Calculated properties

formula; space group; functional; remark; result
GdSmO2Cl2; P4mm, tetragonal; r²SCAN; -; energy of formation -3.40 eV/atom
PuH2I3; P-1, triclinic; r2SCAN+rVV10 shifted to the HSE06 gap; -; "refractive index at long wavelengths 1.91; electronic permittivity 3.63; refractive index at 589 nm 1.98; birefringence at long wavelengths 0.179; birefringence at 589 nm 0.247; onset of direct absorption at 1 per μm 2.81 eV"
FeTlBr3; Pnma, orthorhombic; HSE06; -; "computed least direct gap 3.64 eV; computed band gap with spin-orbit coupling 3.05 eV"
AuNaI2; R-3m, rhombohedral; r2SCAN+rVV10 shifted to the HSE06 gap; -; "onset of direct absorption at 1 per μm 4.09 eV; computed onset above band gap 0.61 eV; onset of direct absorption at 10 per μm 5.04 eV; direct absorption at 589 nm 0.00 per μm; efficiency of an ideal solar cell 0.5 μm thick by direct absorption 0.1 %"
Sc2Mg2Cu3; R-3m; r²SCAN; -; "mean Bader basin volume (Sc) 12.2 Å³; mean Bader basin volume (Mg) 8.1 Å³; mean Bader basin volume (Cu) 27.8 Å³"
Mn2WTi; P4/mmm, tetragonal; r²SCAN; -; "absorption of a small sphere in water (400 to 700 nm) 6.6 μm²/μm³; absorption of a small sphere in water (700 to 1350 nm) 1.9 μm²/μm³"
CuNiAsS2; Cmc21; r²SCAN; -; resistivity times mean free path along worst axis 46.5 ×10⁻¹⁶ Ω m²
Mg2NbPt3Sb3; Cc; r²SCAN; -; computed least direct gap with spin-orbit coupling 0.39 eV
Cu3MgCr8Se16; R3m; r²SCAN; -; "nearest neighbours (Cu–Se) 2.37 Å; nearest neighbours (Mg–Se) 2.50 Å; nearest neighbours (Cr–Se) 2.51 Å"
TiNiSi-type PtTiGe; -; r²SCAN; -; "mean Bader basin volume (Ti) 10.5 Å³; mean Bader basin volume (Pt) 20.5 Å³; mean Bader basin volume (Ge) 15.7 Å³"
C16H14CdN6; P21/c, monoclinic; r2SCAN+rVV10; -; "electron mass (along c) 3.6 m_e; electron mass (along b) 8.0 m_e"
NdFe12B6; R-3m; r²SCAN; 4f moments left out; "log moment slope with log volume 1.14; hydrostatic bulk modulus 167 GPa"
Al2BaBr8; P2/c, monoclinic; r2SCAN+rVV10; -; mean electron mass 0.49 m_e
PdY5S4; C2/m, monoclinic; r²SCAN; -; "mean Bader basin volume (Y) 15.4 Å³; mean Bader basin volume (Pd) 32.2 Å³; mean Bader basin volume (S) 27.3 Å³"
Mg2Sr3P4; C2/m, monoclinic; r²SCAN; -; energy of formation -1.15 eV/atom
ZrGaLiCl6; P-31c, trigonal; r2SCAN+rVV10; -; "hole mass (in the ab plane) 0.85 m_e; hole mass (along c) 0.74 m_e"